Simulation summary

SevenNet-l3i5 (machine-learned potential) gives LaPdNiZn [R3m] a lowest optical phonon at the zone centre (negative if imaginary) of 77.45 cm⁻¹. r2SCAN gives triclinic SrCuAgGeSSe3 [P1] a lowest optical phonon at the zone centre (negative if imaginary) of 30.29 cm⁻¹. PET-OMAD-S (machine-learned potential) predicts that tetragonal ZrZnAl2 [P4/mmm] has a lowest optical phonon at the zone centre (negative if imaginary) of 134.0 cm⁻¹. rigid-ion Morse (force field) gives rhombohedral Ba3NiO4 [R-3c] (uniaxially strained by +2.4% along [11-20], zero transverse strain) a lowest optical phonon at the zone centre (negative if imaginary) of 43.38 cm⁻¹. MACE-MPA-0 (machine-learned potential) gives Al5Sb3As2 [Cm] a lowest optical phonon at the zone centre (negative if imaginary) of 63.05 cm⁻¹. PBEsol gives HfCoZn [Cmcm] (+0.75% uniaxial strain along [100]) a lowest optical phonon at the zone centre (negative if imaginary) of 118.9 cm⁻¹. SevenNet-0 (machine-learned potential) gives monoclinic RbCsI2O6 [Pm] a lowest optical phonon at the zone centre (negative if imaginary) of 20.99 cm⁻¹. PET-MAD-S 1.6 (machine-learned potential) gives rhombohedral ordered PbSe0.8Te0.2 [R-3m] a lowest optical phonon at the zone centre (negative if imaginary) of 27.43 cm⁻¹. HSE12s gives cubic ZrIrLiAl [F-43m] a lowest optical phonon at the zone centre (negative if imaginary) of 146.5 cm⁻¹. HSE06 predicts that tetragonal Ca2PtInN [P4/mmm] has a lowest optical phonon at the zone centre (negative if imaginary) of -70.55 cm⁻¹. PET-OMat-S (machine-learned potential) gives tetragonal Mg2SnSiP4 [I-4] a lowest optical phonon at the zone centre (negative if imaginary) of 104.0 cm⁻¹, a mean lattice thermal conductivity at 300 K of 13.50 W/(m K), a lattice thermal conductivity across the c axis at 300 K of 13.84 W/(m K), a lattice thermal conductivity along the c axis at 300 K of 12.82 W/(m K) and a mean lattice thermal conductivity at 300 K with a single isotope of each element of 14.08 W/(m K). PET-MAD-S 1.6 (machine-learned potential) gives YIn2GaN4 [P3m1] a lowest optical phonon at the zone centre (negative if imaginary) of 59.43 cm⁻¹, a mean lattice thermal conductivity at 300 K of 29.05 W/(m K), a lattice thermal conductivity across the c axis at 300 K of 34.91 W/(m K), a lattice thermal conductivity along the c axis at 300 K of 17.32 W/(m K) and a mean lattice thermal conductivity at 300 K with a single isotope of each element of 29.34 W/(m K). PBEsol predicts that tetragonal Y4ZrCu [P4/mmm] has a lowest optical phonon at the zone centre (negative if imaginary) of 53.21 cm⁻¹. PET-OMat-S (machine-learned potential) gives orthorhombic HfAl5 [Cmmm] a lowest optical phonon at the zone centre (negative if imaginary) of 151.0 cm⁻¹. HSE06 gives monoclinic CaMnSe2O8 [C2/m] a lowest optical phonon at the zone centre (negative if imaginary) of 70.89 cm⁻¹. PBEsol predicts that rhombohedral K5NCl2 [R-3m] has a lowest optical phonon at the zone centre (negative if imaginary) of 59.51 cm⁻¹. GFN1-xTB (tight binding) predicts that tetragonal ordered Ga0.75Al0.25N [I-42m] (-3% uniaxial deformation along [001]) has a lowest optical phonon at the zone centre (negative if imaginary) of 126.8 cm⁻¹. SevenNet-l3i5+D3(BJ) (machine-learned potential) gives rhombohedral K3RbBeSb2 [R3m] a lowest optical phonon at the zone centre (negative if imaginary) of 23.66 cm⁻¹. rVV10 gives trigonal HgAlSCl [P3m1] a lowest optical phonon at the zone centre (negative if imaginary) of 23.51 cm⁻¹. r2SCAN gives tetragonal Ag2ZnCl4 [I-42m] a lowest optical phonon at the zone centre (negative if imaginary) of 24.85 cm⁻¹, a mean electronic relative permittivity of 3.050, a long-wavelength refractive index (mean over directions) of 1.746 and a birefringence (extraordinary less ordinary index) of -0.018. PET-MAD-S 1.6 (machine-learned potential) gives monoclinic Sr2Ag3In [Cm] (P = 1 GPa) a lowest optical phonon at the zone centre (negative if imaginary) of 57.96 cm⁻¹. PBEsol predicts that rhombohedral CaLa2TiO6 [R-3] has a lowest optical phonon at the zone centre (negative if imaginary) of 56.16 cm⁻¹. PBEsol predicts that Hg4SiGe3Te4 [P3m1] (-2.25% biaxial strain in the (0001) plane, other dimensions held) has a lowest optical phonon at the zone centre (negative if imaginary) of 45.04 cm⁻¹. SevenNet-0 (machine-learned potential) gives B19 WIr (ε_biax = -2.25% in the (010) plane) a lowest optical phonon at the zone centre (negative if imaginary) of 69.82 cm⁻¹.